First-principles data

Within DFT (r2SCAN), B19 AuCd (Pmma) is found to have a theoretical density of 13.65 g/cc, a ΔE vs. competing phases of -2 meV per atom, a cohesive energy of 2.46 eV per atom and a DOS at EF of 0.25 per eV per atom. Experiment gives AuCd (trigonal, P31m) a density of 14.02 g/cm³ (298 K, X-ray density, X-ray diffraction).
Ca₂Sn₃O₈ (C2/m, No. 12) was studied in DFT (r2SCAN), where its E_f equals -2.3 eV per atom.